{"formula": "Ca2Pd3Al4Ge", "sg": "P-4m2", "case": "yttrium substituting for calcium (YCa), 1 in every 8 substituted", "xc": "PET-MAD-S 1.6 (machine-learned potential)", "substitution energy [eV]": -0.53}
{"formula": "Ba3MoO6", "sg": "R-3", "case": "sulfur substituting for oxygen (SO) (site 1 of 2), 1 in every 24 substituted", "xc": "HSE06", "substitution energy [eV]": 2.29}
{"formula": "B2 VRu", "sg": "Pm-3m", "case": "Mo substituting for Ru, 1 in 16", "xc": "SevenNet-0 (machine-learned potential)", "substitution energy [eV]": -0.31}
{"formula": "HfTaB4", "sg": "P6/mmm", "case": "scandium substituting for hafnium (ScHf), 1 in every 4 substituted", "xc": "HSE06", "substitution energy [eV]": -0.59}
{"formula": "stannite Cu2CdSiTe4", "case": "cobalt substituting for cadmium (CoCd), 1 in every 4 substituted", "xc": "SevenNet-l3i5+D3(BJ) (machine-learned potential)", "substitution energy [eV]": 1.30}
{"formula": "Ba2CaReO6", "sg": "Fm-3m", "case": "rubidium substituting for barium (RbBa), 1 in every 8 substituted", "xc": "vdW-DF-cx", "remark": "doubtful: it includes the strain energy of another functional's geometry", "substitution energy [eV]": 2.13}
{"formula": "chalcopyrite cadmium tin arsenide", "case": "lithium substituting for cadmium (LiCd), 1 in every 8 substituted", "xc": "rev-vdW-DF2", "remark": "doubtful", "substitution energy [eV]": -0.17}
{"formula": "In2Ga4As5Sb", "sg": "Pm", "case": "tin substituting for gallium (SnGa) (site 1 of 4), 1 in every 8 substituted", "xc": "r²SCAN+rVV10", "remark": "doubtful: it includes the strain energy of another functional's geometry", "substitution energy [eV]": 1.01}